## Fe₃Co₈Pd₂ (#12)
EAM (force field) results
mean atomic volume: 11.9 Å^3/atom

## Y2RuIn3 (P63/mmc), neutral In-on-Ru antisite, 36-atom cell, from the pure elements
PET-MAD-S 1.6 (machine-learned potential) results
E_f: -0.02 eV

## TiV2N (P4/nmm), neutral N vacancy, 32-atom cell
r2SCAN meta-GGA results
density of states within about 0.4 eV of the Fermi energy: 0.863 states/eV per atom

## BaAg4As2 (P42/mnm)
PET-MAD-S 1.6 (machine-learned potential) results
elastic modulus C44: 28.30 GPa
Poisson's ratio (Hill): 0.319
polycrystalline longitudinal sound velocity: 3.494 km/s
transverse elastic wave velocity in the polycrystal: 1.802 km/s
θD from the mean sound velocity: 215.6 K

## In₂SnGeTe₄ (#10)
r2SCAN meta-GGA results
density of states within about 0.4 eV of the Fermi energy: 0.386 states/eV per atom

## CdHg₅O₆ (#2)
rev-vdW-DF2 results
formation energy from the elements: -0.51 eV/atom

## (100)-oriented BaPdO₃ surface (#12), 19.5 Å slab
MS0 results
remark: doubtful: it includes the strain energy of another functional's geometry
surface energy: 0.44 J m⁻²

## (110)-oriented YAgCu surface (#107), 12.5 Å slab
r2SCAN meta-GGA results
work function φ: 3.52 eV

## FeCo2B (Pnma), (010) surface, 16.3 Å film
DFT (PBEsol) results
work function φ: 4.33 eV

## Ti4In, (010) film, about 8 Å thick ({001} on the underlying tetragonal axes), with Sn for the outermost In
DFT (PBEsol) results
work function φ: 3.98 eV

## MnFeCo₄Ni₄ (#25)
MEAM (force field) results
transverse elastic wave velocity in the polycrystal: 3.059 km/s
θD from the mean sound velocity: 455.5 K

## MnPd₉Au₂ (#123)
WC results
density of states within about 0.4 eV of the Fermi energy: 1.100 states/eV per atom
largest atomic spin magnetic moment: 3.909 μB

## (101̄0)-oriented Ca₂Mg₃Ag surface (#194), 5.3 Å slab
r2SCAN meta-GGA results
work function φ: 3.02 eV

## Th₂Fe₁₇H₃ (#166)
r2SCAN meta-GGA results
density of states within about 0.4 eV of the Fermi energy: 0.575 states/eV per atom
electron spin polarization in an energy window around EF: -45.06 %
largest atomic spin magnetic moment: 2.716 μB

## (100)-oriented CsMgBi surface (#129), 12.5 Å slab
HSE12s results
ionization energy: 3.42 eV

## V2Fe (P-3m1), (11-20) surface, 8.1 Å film
DFT-LDA results
density of states within about 0.2 eV of the Fermi energy: 1.138 states/eV per atom